{"formula": "adsorbate-free W (110) facet", "case": "C atom (bonded to H, 2 C and Ru, and to W of the surface; one of 2 alike) of intact adsorbed RuCp2, coverage 0.88 × 10¹⁴ cm⁻²", "xc": "PBEsol ΔSCF on r2SCAN+rVV10 geometries", "remark": "not checked against measurements; partly dissociated, with a bond stretched by over 18%", "core-level C 1s binding-energy shift (relative to C bonded to H, 2 C and Ru in gaseous RuCp2, after adding the adsorbate-free surface's work function) [eV]": -0.82}